Simulation summary

At the r2SCAN meta-GGA level, scandium-doped wurtzite GaN (25% of cation sites) (film orientation (0001), 0% biaxial strain, Ga$_{36}$Sc$_{12}$N$_{48}$ simulation cell, one quasi-random structure) (remark: not checked against measurements) shows an open-circuit longitudinal sound velocity along the c axis of 7.35 km/s.
At the r²SCAN+rVV10 level, the reaction MoO2Cl2 → MoO2Cl* + Cl* at a full inhibitor layer of bis(dimethylamino)dimethylsilane (bound by SiMe2(NMe2)2 → SiC6H17N2* + ½ H2; 1.9 per nm²) on clean Ru(0001) surface (supercell area of 1.57 nm²) (remark: not checked against measurements; the inhibitors move aside, over an unknown barrier; the top may be a constrained point on the way into the layer) shows an E$_{TS}$ − E(separated reactants) of -0.79 eV.
According to optB88-vdW//r²SCAN+rVV10, MoCl5 adsorbed on a full inhibitor layer of butylsilane (bound by SiH3(nBu) + H* → SiC4H11* + H2; 2.7 per nm²) on amorphous Al2O3 with 7.2 OH per nm² (1.11 nm² cell) (remark: not checked against measurements; one patch of a glass that a learned potential made; the slab has a lower form) has a molecular adsorption energy (negative if bound) of -1.15 eV.
According to rev-vdW-DF2//r²SCAN+rVV10, the etch step (*O)2SiF2 + HF(g) + H2O(g) → (*O)SiF3 + *OH + H2O(g) (HF breaking the Si-O back bond, with H2O as the proton's relay) on amorphous SiO2 with 4.1 OH per nm² (at a site where one Si atom starts bonded to F at 1.58, F at 1.58, O at 1.59, O at 1.61 Å, 1.45 nm² cell) (remark: r2SCAN+rVV10 missed its lab check on barriers; a better way to the gas may need less; one patch of a glass that a learned potential made; one site of one small amorphous model; the reference surface relaxed to a lower form; the surface is metastable, as it has a lower form) has an effective barrier including desorption, defined as the largest rise from any state to a later state of 0.93 eV.
At the HSE06 hybrid DFT level, zinc incorporated on the aluminum sublattice in w-aluminium nitride (total spin moment of 2 μB in the +1 charge state and 1 μB in the 0 charge state) shows a donor level (1+/0) above E$_{v}$ of 0.13 eV and a donor level (1+/0) below E$_{c}$ of 5.47 eV.
At the CCSD(T)//ωB97X-D3(BJ) level, the gas-phase dissociative ionization e⁻ + Si(O)MeF → SiOF + CH3⁺ + 2 e⁻ (remark: not checked against measurements) shows a thermochemical threshold at 0 K of 13.58 eV.
According to a collision-limit estimate on ωB97M-V//PBE0-D3(BJ), the gas-phase reaction PCl2(NMe2) → PCl2 + NMe2 (remark: not checked against measurements) has a log10(k∞,max/s⁻¹) at 200 °C of -14.4, a log10(k∞,max/s⁻¹) at 300 °C of -8.5 and a log10(k∞,max/s⁻¹) at 400 °C of -4.4.
According to PBE0-D3(BJ), the gas-phase reaction SbH2(NEt2) → SbH2 + NEt2 (remark: not checked against measurements) has a bond dissociation energy at 298 K (as an enthalpy) of 187.7 kJ mol⁻¹ and a reaction entropy at 298 K and 1 bar of 172 J/(mol K).
At the r²SCAN on HSE06 geometries level, C on Si's site next to a vacancy of N in beta-Si3N4 (P63/m) (charge -2, spin 1/2, on the N site with 3 Si at a mean 1.74 Å, about C1 symmetry, nucleus: Si with 4 N at 1.72 to 1.73 Å, 2.59 Å from the atom with the most spin) shows a site spin magnetisation (Voronoi-cell integration) of 0.021 electrons.
According to LAK on r²SCAN geometries, a Ga atom (neighbours O at 1.84, 1.85 and 1.89 Å; H at 1.58 Å; nearest metal Zn at 3.01 Å; 1.58 Å from the defect) at an O vacancy holding one H (charge -1; as H on metal; the missing O was bonded to 2 In and 1 Ga; nearest metals Ga at 2.0 Å, In at 2.6 Å, In at 2.9 Å, Ga at 2.9 Å and Zn at 3.3 Å) in a-InGaZnO$_{4}$ (low density, 5.53 g/cc) (remark: such values missed their lab check; a learned potential made the glass; metals trap two of the electrons, and in HSE06 such forms are almost never as stable as charge +1; the sign means little, as η is near 1) has a ⁷¹Ga QCC (C_Q) of -16.9 MHz and a quadrupole asymmetry parameter η of 0.97.
According to RPBE + defect scattering theory, off-center F on Al's site in Al3Zr (I4/mmm) (the 4d Al site, D023 structure) (remark: not checked against measurements) has an orientationally averaged specific residual resistivity (dilute limit) of 44.6 μΩ cm per at.%.
At the r²SCAN+rVV10 with HSE06 band edges level, an interstitial carbon atom in alpha-tin(II) oxide (remark: a lower state may be missing; a further charge may be stable; this method missed its lab check) shows a highest stable charge state of -1 e and a minimum stable charge state of -2 e.
According to PBE0-D3(BJ)//ωB97X-D3(BJ), gaseous WCp2H⁺ (triplet, cation of: bis(cyclopentadienyl)hydridotungsten) (remark: the singlet is spin-contaminated, so the true gap is probably about twice this) has a S–T gap E$_{singlet}$ − E$_{triplet}$ (without ZPVE) of 0.29 eV.
At the rev-vdW-DF2 level, a single carbon atom substituted into the molybdenum lattice 4.6 Å beneath the (100) face (structural relaxation displaces carbon from the site) (remark: this method missed its lab check on pure metals) shows an E$_{sub}$ (C from CH$_{4}$(g) − 2 H$_{2}$(g), Mo to Mo(s)) of 3.62 eV.
According to r²SCAN-D4//PBE0-D3(BJ), the gas-phase reaction Ir(dmamp)3 → Ir(dmamp)2 + dmamp (dmamp: 1-dimethylamino-2-methyl-2-propoxo) (remark: not checked against measurements; the functionals disagree widely) has a bond dissociation energy at 298 K (as an enthalpy) of 167.5 kJ mol⁻¹.
According to detailed balance with unit sticking on rev-vdW-DF2, C2H4 adsorbed on Mo/Si-terminated tetragonal MoSi2(110) (remark: this method missed its lab check on binding energies) has a log10 of the thermal desorption rate constant k$_{des}$ in s⁻¹ at 200 °C of 4.3, a log10 of the thermal desorption rate constant k$_{des}$ in s⁻¹ at 300 °C of 6.6 and a log10 of the thermal desorption rate constant k$_{des}$ in s⁻¹ at 400 °C of 8.2.
According to scalar-relativistic MP2, an isolated pair of neutral B and Se atoms (lowest electronic state found, head-on collision, by centre-of-mass energy) (remark: not checked against measurements) has a minimum internuclear distance at a collision energy of 1000 eV of 0.3526 Å and a minimum internuclear distance at a collision energy of 3000 eV of 0.2111 Å.
At the HSE06 hybrid DFT level, wurtzite Al$_{0.75}$Sc$_{0.25}$N:Zn (12.5% of cation sites) with compensating N vacancies (4.17% of N sites) (fully relaxed Al$_{30}$Sc$_{12}$Zn$_{6}$N$_{46}$ supercell, one special quasi-random structure) (remark: this method missed its lab check) shows a calculated E$_{gap}$ (counting any defect levels) of 2.37 eV.
At the harmonic transition-state theory on optB88-vdW//rev-vdW-DF2 level, the reaction AlH3(N(CH3)3)* → AlH2(N(CH3)3)* + H* on Al/Ni-terminated NiAl(110) precovered with 12.8 Al per nm² (A = 0.94 nm²) (remark: the same calculation in rev-vdW-DF2 missed its lab check on clean surfaces' barriers; may be too fast, as any rise to the separated fragments isn't counted) shows a lg(k$_{fwd}$/s⁻¹) at 200 °C of 12.6, a lg(k$_{fwd}$/s⁻¹) at 300 °C of 12.7, a lg(k$_{fwd}$/s⁻¹) at 400 °C of 12.8 and a log₁₀ of the surface reaction probability per collision from the gas phase at 300 °C of 0.0.
According to B2GP-PLYP-D3(BJ)//ωB97X-D3(BJ), the gas-phase dissociative ionization e⁻ + SiMe3(OPh) → SiMe2(OPh)⁺ + CH3 + 2 e⁻ (remark: not checked against measurements) has a thermochemical threshold at 0 K of 9.90 eV.
At the PBE0-D3(BJ)//ωB97X-D3(BJ) level, the gas-phase dissociative ionization e⁻ + RhCp(N2) → Rh(N2) + Cp⁺ + 2 e⁻ (remark: not checked against measurements; a ground state's spin is unsure) shows a thermochemical threshold at 0 K of 11.36 eV.
According to r2SCAN meta-GGA, an O atom (neighbours Ga at 1.81 Å (which has 4 O), Ga at 1.92 Å (5 O), In at 2.19 Å (6 O); 1.67 Å from the defect) at an O vacancy (charge +2; the missing O was bonded to 3 Ga; nearest metals Ga at 2.0 Å, Ga at 2.1 Å, Ga at 2.2 Å, Zn at 2.7 Å and Zn at 3.1 Å) in amorphous In-Ga-Zn oxide (In:Ga:Zn = 1:2:1) (remark: not checked against measurements; a learned potential made the glass; without the cell's charged background, about 0.2 eV higher per unit of positive charge; with the core hole its sign may differ) has an initial-state oxygen 1s core-electron binding energy minus its mean value in the film without defects of 0.27 eV and a change in the atom's initial-state O 1s binding energy on introducing the defect of 0.52 eV.
According to r2SCAN meta-GGA, the P21/c monoclinic phase of ZrO$_{2}$ with Sm dopants at 12.5% of cation sites and charge-neutralizing O vacancies at 3.12% of sites (fully relaxed Zr$_{28}$Sm$_{4}$O$_{62}$ supercell, one special quasi-random structure) (remark: not checked against measurements; a more distorted form of the stress-free polar phase is lower) has an energy referenced to the polar Pca21 structure of -34.1 meV per formula unit.
At the r2SCAN meta-GGA level, molybdenum incorporated on the aluminum sublattice in cubic aluminium arsenide (q = +1, 2 unpaired spins) shows a d_Mo–As (4 nearest As) of 2.48 Å and a stretching force constant between molybdenum and each of its 4 nearest arsenic atoms of 8.4 eV/Å².